monoclinic HfO2, La_Hf-Al_Hf associate, charge -1, spin 1/2, about C1 symmetry, nucleus: Al with 6 O at 1.85 to 2.22 Å, part of the defect, 1.87 Å from the atom with the most spin
functional: HSE
remark: this charge is never the stable one
quadrupole coupling eQVzz/h of ²⁷Al: -4.33 MHz
field-gradient asymmetry η: 0.38
net spin on the atom (in its Voronoi cell): -0.004 electrons
net s spin on the atom (in its PAW sphere): -0.001 electrons
net p spin on the atom (in its PAW sphere): -0.002 electrons
net d spin on the atom (in its PAW sphere): -0.001 electrons

sapphire (Al2O3), Zr_Al-N_O associate, charge -1, spin 1/2, about C1 symmetry, nucleus: Al with 6 O at 1.80 to 2.02 Å, 3.21 Å from the atom with the most spin
functional: HSE
quadrupole coupling eQVzz/h of ²⁷Al: -4.76 MHz
field-gradient asymmetry η: 0.68
net spin on the atom (in its Voronoi cell): 0.007 electrons
net s spin on the atom (in its PAW sphere): 0.001 electrons
net p spin on the atom (in its PAW sphere): 0.001 electrons
net d spin on the atom (in its PAW sphere): 0.002 electrons